{"compound": "Ta7Se2S", "space_group": "Cm", "system": "anion: S", "method": "r²SCAN+rVV10", "energy of hydrolysis to H2S [eV per H₂O]": -1.18}
{"compound": "2H-NaS₂Ta", "system": "anion: S", "method": "r²SCAN", "energy of hydrolysis to H2S [eV per H₂O]": -0.84}